| compound | system | method | remark | shortest bond length Hf-O [Å] | longest bond length Hf-O [Å] | bond length Hf-Cl (to the adsorbate) [Å] |
|---|---|---|---|---|---|---|
| bare (1̄11) surface of monoclinic HfO₂ | surface Hf atom (bonded to 6 O, and to Cl of the adsorbate; 1.3 Å below the adsorbate-free surface's top heavy atom) beside the adsorbed product of the step MoO2Cl2 → MoO2Cl* + Cl*, 0.76 nm⁻² coverage | r2SCAN+rVV10 | the product may have lower forms | 2.05 | 2.18 | 2.57 |